Simulation summary

## second intermediate in Si–O bond cleavage of SiF3-OSiH3 (SiO2 cluster model) by H3PO4 in water, no further explicit waters, etchant at 1 mol/L, associative path; at this point: adduct
ωB97M-V/SMD//B3LYP-D4 results
Si-O Wiberg bond order (bond to the leaving group): 0.41
IAO charge on the central Si atom: 2.06 e
IAO charge on the leaving O: -0.84 e

## the third transition state in the aqueous cleavage of the Si-O bond of SiF3-OTi(OH)3 (a cluster model of a silicate of Ti) by HF, 3 further explicit waters, etchant at 1 mol/L, associative path; at this point: Si-O forms
ωB97M-V/SMD//B3LYP-D4 results
Si-O Wiberg bond order (bond to the leaving group): 0.60
IAO charge on the central Si atom: 2.05 e
IAO charge on the leaving O: -0.84 e
bond order (Wiberg) of the nascent Si–O bond: 0.05

## the second intermediate in the aqueous cleavage of the Si-O bond of Si(OSiH3)F2-OSiH3 (a cluster model of SiO2) by H3PO4, 6 further explicit waters, etchant at 1 mol/L, associative path; at this point: adduct
ωB97M-V/SMD//B3LYP-D4 results
Si-O Wiberg bond order (bond to the leaving group): 0.35
IAO charge on the central Si atom: 1.99 e
IAO charge on the leaving O: -0.84 e

## the first transition state in the aqueous cleavage of the Si-O bond of Si(OH)2F-OSi(OH)3 (a cluster model of SiO2) by HF2⁻, 1 further explicit water, etchant at 1 mol/L, associative path; at this point: Si-F forms
ωB97M-V/SMD//B3LYP-D4 results
Si-O Wiberg bond order (bond to the leaving group): 0.71
IAO charge on the central Si atom: 1.97 e
IAO charge on the leaving O: -1.03 e
bond order (Wiberg) of the nascent Si–F bond: 0.20

## first transition state in the aqueous cleavage of the Si-O bond of Si(C(CH3)3)(OH)2-OSiH3 (a cluster model of a low-k film or a silane's monolayer) by H3PO4, 3 further explicit waters, etchant at 1 mol/L, associative path; at this point: Si-O forms and H transfer
ωB97M-V/SMD//B3LYP-D4 results
Si-O Wiberg bond order (bond to the leaving group): 0.75
IAO charge on the central Si atom: 1.77 e
IAO charge on the leaving O: -1.00 e
bond order (Wiberg) of the nascent Si–O bond: 0.19

## third intermediate in the aqueous cleavage of the Si-O bond of Si(OH)F2-OSi(OH)3 (a cluster model of SiO2) by two HF, 3 further explicit waters, etchant at 1 mol/L, its parts already together, associative path; at this point: adduct
ωB97M-V/SMD//B3LYP-D4 results
Si-O Wiberg bond order (bond to the leaving group): 0.57
IAO charge on the central Si atom: 1.99 e
IAO charge on the leaving O: -1.04 e

## TS1 for Si–O cleavage by HF in the SiO2 cluster model Si(OH)3-OSi(OH)3 in aqueous solution, 2 further explicit waters, etchant at 1 mol/L, associative path; at this point: Si-F forms and H transfer
ωB97M-V/SMD//B3LYP-D4 results
Si-O Wiberg bond order (bond to the leaving group): 0.66
IAO charge on the central Si atom: 1.92 e
IAO charge on the leaving O: -1.03 e
bond order (Wiberg) of the nascent Si–F bond: 0.24

## second transition state in the aqueous cleavage of the Si-O bond of Si(CH3)(OH)2-OSiH3 (a cluster model of a low-k organosilicate) by water, no further explicit waters, etchant at 1 mol/L, associative path; at this point: Si-O breaks and H transfer
ωB97M-V/SMD//B3LYP-D4 results
Si-O Wiberg bond order (bond to the leaving group): 0.26
IAO charge on the central Si atom: 1.82 e
IAO charge on the leaving O: -1.05 e